LAK on r2SCAN geometries gives a Zn atom (bonded to 4 O; 3.61 Å from the defect) at interstitial H (charge -1; as H on metal; nearest metals Ga at 1.6 Å, Ga at 2.0 Å, In at 2.6 Å, Zn at 3.5 Å and Zn at 3.5 Å) in a-InGaZnO₄ cooled at a rate of 270 × 10¹² K/s (remark: such values missed their lab check; a learned potential made the glass; usually not the lowest form at this charge) a quadrupole coupling C_Q of ⁶⁷Zn of 14.4 MHz.